DFT results

We ran r2SCAN meta-GGA on Fe4Co5 (I4/mmm, tetragonal) and found that its mean atomic volume is 11.4 Å³/atom. When Ir3W in contact with HfO2 is calculated with r2SCAN meta-GGA (remark: a learned potential made the glass; this method failed a lab check: effective work function on HfO₂), the effective work function is 4.69 eV. When BaCuScS3 (Cmcm, orthorhombic) is calculated with r2SCAN meta-GGA, the D_calc is 4.43 g/cm³, the energy relative to competing phases is -67 meV/atom and the atomisation energy per atom is 5.03 eV per atom. When Pm-3m AuZn(110) on Pnma YF3(010) is calculated with r²SCAN+rVV10 (remark: this method failed a lab check: work of separation), the work per unit area to separate the interface into two free surfaces is 0.485 J/m2. When BaMg2O3 (P-3m1, trigonal) is calculated with DD-r²SCANH with spin-orbit coupling, the calculated Eg is 3.81 eV. When Fm-3m Pd (100)/P4/nbm BaAl2Te4 (100) is calculated with r²SCAN+rVV10, the shortest film–substrate distance is 2.40 angstrom and the interfacial dipole energy is 0.977 eV. We ran r²SCAN+rVV10 on R-3m CuCrO2(1-102) on F-43m LiAlGe(100) and found that its work per unit area to separate the interface into two free surfaces is 1.08 J/m2, its shortest film–substrate distance is 1.81 angstrom and its interfacial dipole energy is -0.465 eV. When I4/mmm WSi2(001) on I-4 ZnAl2Te4(100) is calculated with r²SCAN+rVV10, the shortest film–substrate distance is 2.51 angstrom and the interfacial dipole energy is -0.338 eV.